[DFT (PBEsol)] MgZn2S3(010) surface (Cc), t_film = 11.5 Å (remark: doubtful: it includes the strain energy of another functional's geometry): surface energy per unit area = 0.66 J m-2
[SevenNet-l3i5+D3(BJ) (machine-learned potential)] ScCdInO4(11-20) surface (R3m), t_film = 6.8 Å: surface energy per unit area = 1.15 J m-2
[DFT (PBE)] CdSiBi2(110) surface (I-42d), t_film = 4.6 Å (remark: doubtful: it includes the strain energy of another functional's geometry): surface energy per unit area = 0.32 J m-2
[r2SCAN meta-GGA] FeB-type YNi (Pnma), (001) surface, 13.5 Å film (remark: doubtful: it includes the strain energy of another functional's geometry): surface energy per unit area = 1.38 J m-2
[DFT (PBE)] Ni2Si (Pnma), (010) surface, 5.6 Å film (remark: doubtful: it includes the strain energy of another functional's geometry): surface energy per unit area = 2.08 J m-2
[SevenNet-0 (machine-learned potential)] TaNb2C3(001) surface (Immm), t_film = 4.8 Å: surface energy per unit area = 2.81 J m-2
[PET-OMAD-S (machine-learned potential)] Ge5S2Te3(010) surface (Cm), t_film = 4.0 Å: surface energy per unit area = 0.23 J m-2
[DFT (PBEsol)] InGa2As3(11-20) surface (P3m1), t_film = 8.2 Å: surface energy per unit area = 0.59 J m-2
[DFT-LDA] In3PAsSb(100) surface (Imm2), t_film = 8.7 Å (remark: doubtful: it includes the strain energy of another functional's geometry): surface energy per unit area = 0.59 J m-2
[SevenNet-l3i5+D3(BJ) (machine-learned potential)] wolframite-type indium niobate(001) surface, t_film = 10.4 Å: surface energy per unit area = 1.39 J m-2
[DFT-LDA] CuAl7(11-20) surface (R-3m), t_film = 7.1 Å (remark: doubtful: it includes the strain energy of another functional's geometry): surface energy per unit area = 1.25 J m-2
[DFT (PBEsol)] RhCo (R-3m), (11-20) surface, 6.5 Å film: surface energy per unit area = 2.63 J m-2